formula, space group, system, lab value, functional, result
ReSTe, R3m, at 3 GPa, -, PBEsol, density of states within about 0.2 eV of the Fermi energy 0.696 states/eV per atom; avg. Fermi velocity vF 3.503 10⁵ m/s
Ge, Ia-3, -, "Ge (Fd-3m): shear modulus = 55 GPa (polycrystal, 298 K), Young's modulus = 131.9 GPa (298 K)", PBE, density of states within about 0.2 eV of the Fermi energy 0.197 states/eV per atom; VRH shear modulus G 37.37 GPa; isotropic Young's modulus in the Voigt–Reuss–Hill (VRH) scheme 92.34 GPa; total-energy difference E − E_P63/mmc 125.4 meV/atom
WTi2ZrN4, P2/m, on the lattice of CrTi2ZrN4, -, PW91, density of states within about 0.2 eV of the Fermi energy 0.401 states/eV per atom
tetragonal manganese iron selenide (MnFeSe₂), "P4̄m2, No. 115", -, -, PBE, density of states within about 0.2 eV of the Fermi energy 0.792 states/eV per atom; avg. Fermi velocity vF 2.505 10⁵ m/s; spin polarization near the Fermi level 11.62 %; maximum local spin moment 1.691 μB